DFT results

Bi4TeS5 (space group P21/m); r2SCAN+rVV10; crystal density 6.80 g/cm3; formation energy with respect to competing phases 37 meV per atom; cohesive energy 3.20 eV per atom
monoclinic Ca$_{3}$Li$_{2}$P$_{4}$Zn$_{2}$ (space group C2/m, No. 12); r2SCAN+rVV10; K$_{0}$ 54 GPa